Task: estimate the r2SCAN+rVV10 result for triclinic Cs8 F30 Hf5 O2 Rb2 (space group #2).
Answer: net spin moment 0.00 μB/atom

Task: estimate the r²SCAN result for hexagonal Mo1 Se2 Te2 W1 (space group #187) (carriers: electrons, per-atom: 0.05).
Answer: superconducting critical temperature T_c with 0.05 added electrons per atom in r2SCAN 2.4 K, anisotropic T_c at a doping of 0.05 electrons per atom (r2SCAN) 2.6 K, r2SCAN electron-phonon coupling constant λ at a doping of 0.05 electrons per atom 0.58 and Allen-Dynes logarithmic average frequency ω_ln for n-type doping of 0.05 carriers per atom, calculated with r2SCAN 11.1 meV

Task: estimate the HSE06+D3 result for trigonal As6 Ba3 Cd5 Mg1 (space group #157).
Answer: computed band gap E_g 1.30 eV

Task: estimate the ensemble Monte Carlo (on r2SCAN's valleys corrected by HSE06) result for rhombohedral In1 Mg3 P3 (space group #160).
Answer: average electron transit velocity for the first 50 nm traveled in a 100 kV/cm field 2.43 10⁷ cm/s and electron v_d (100 kV/cm) 1.06 10⁷ cm/s

Q: What does phonons at Γ and the response to a field (r2SCAN+D4) give for rhombohedral Ge1 I2 La2 (space group #166) (temperature: 900, bands: hse06, carriers: electrons, doping: 19)?
A: The ε_s (AMSET input) is 24.8 and the effective polar-mode energy E_po is 21 meV.

Q: What does LDA give for a (101)-oriented tetragonal B2 Ba1 Pt2 surface (space group #139)?
A: The E_surf is 1.01 J/m².

Q: What does r2SCAN+rVV10 give for the (10-1) surface of InGaS2 (space group P2/m)?
A: The E_surf is 0.59 J/m².

Task: estimate the r²SCAN result for cubic Fe1 Mn1 Ni1 Si1 (space group #216).
Answer: net spin moment 1.25 μB/atom